r2SCAN molecular dynamics gives the recoil ejection of S from the surface of surface obtained by adding 16.7 S atoms per nm² to bare Cu(110) (one trajectory with 5.734 eV imparted along the outward normal to the topmost atom, S, held to the surface by 4 S-Cu bonds, 0.72 nm² surface cell at 0 K) a magnetisation integrated within the S's atomic spheres at t = 129.6 fs of 0.98 μ_B.